Computed values

Q: What does HISS give for a Ga vacancy near the interface of SiO2 on GaN(1-100) (4.3 Å into the GaN from interface 2, at a site bonded to 4 N) (remark: one site in one model; the same calculation in HSE06 missed its lab check)?
A: The transition level above valence band of GaN (0/-1) is 1.79 eV, the transition level above valence band of GaN (-1/-2) is 2.34 eV and the transition level above valence band of GaN (-2/-3) is 2.89 eV.